hybrid DFT (HSE06) run on ordered Ta0.2Nb0.8Mo (P4/mmm) (remark: doubtful: it includes the strain energy of another functional's geometry) finished: formation energy = -0.16 eV per atom
WC run on AlAgSr2 (P21/m) finished: formation energy = -0.26 eV per atom